With PBE, we obtain for a W-on-Nb substitution in TaNb2C3 in P-3m1 (1 in every 8 substituted) a lattice constant a of 3.160 angstrom, a c of 7.740 angstrom, an average bond length at the dopant site (6 nearest neighbors) of 2.216 angstrom and a volume change per atom of -0.632 %.